First-principles data

RPBE on r²SCAN geometries gives Liᵢ migration in WSi₂ (I4/mmm) (remark: not checked against measurements; may not be converged with the cell's size) an E_sol of Li at the highest saddle point (μ_Li = E_bulk) of 5.66 eV.